(21-30)-oriented Sc2GaTe surface (#194) by DFT (r2SCAN) -> work function φ 3.67 eV
TiTa6Fe6 (R-3m), (20-25) surface by DFT (r2SCAN) -> work function φ 4.21 eV
(21-30)-oriented Nb6Tc7Al surface (#148) by DFT (r2SCAN) -> work function φ 3.95 eV
Zr3Sb (P42/n), (120) surface by DFT (r2SCAN) -> work function φ 3.67 eV
(101)-oriented Ca3AlGe2 surface (#62) by DFT (r2SCAN) -> work function φ 2.33 eV
(02-21)-oriented LiScRh4Ga2 surface (#166) by DFT (r2SCAN) -> work function φ 3.79 eV
MgRu3 (P-3m1), (0001) surface by DFT (r2SCAN) -> work function φ 4.27 eV
lanthanum monoxide (LaO) (#164), (01-11) facet by r²SCAN+rVV10 -> work function φ 2.61 eV
(11-2)-oriented Sc4TaC4 surface (#12) by DFT-PBEsol -> work function φ 3.61 eV
FeGa (P4/mmm), (110) surface by DFT (r2SCAN) -> work function φ 4.55 eV
(130)-oriented LaSc2O4 surface (#63) by DFT (r2SCAN) -> work function φ 2.49 eV
La4Pt9Ga24 (C2/m), (130) surface by DFT (r2SCAN) -> work function φ 3.63 eV